DFT results

Within vdW-DF-cx, a sheet of Ba2SnGeSe4 (on the lattice of Ba2SnGeS4) (remark: doubtful) is found to have an ionization potential (IP) of 2.5 eV.
Within PET-OMAD-S+D3(BJ) (machine-learned potential), Sb4Al2P3As3 (P3m1) (at a pressure of 1 GPa) is found to have a V/N of 26 Å³ per atom.
Within vdW-DF-cx, cubic Laves phase ZrNi2 (remark: without LO-TO splitting) is found to have a highest Γ-point phonon frequency of 305 cm^-1.
La2ScFeO6 (R-3) (at 10 GPa) was studied in mBJ, where its maximum atom-resolved spin moment equals 0.897 Bohr magnetons.
Cd3MnAs2I2 (P3m1) (ferromagnetic) was studied in PBEsol, where its net spin moment equals 0.6 μB per atom.
CdHgPBr (Pmm2) (at 6 GPa) was studied in PBEsol, where its reciprocal of the direction-averaged inverse hole effective mass equals 0.707 m_e.
GeBi3SbTe7 (P3m1) (at a pressure of 4 GPa) was studied in rev-vdW-DF2 (remark: doubtful: the gap is so narrow that the bands may be inverted), where its reciprocal of the direction-averaged inverse hole effective mass equals 0.024 m_e.
Within LDA, an atomically thin sheet of SnBiSbTe4 (ε_yy = +3%, other strain components zero, y in-plane and ⊥ shortest lattice vector) is found to have an electron affinity χ of 4.9 eV.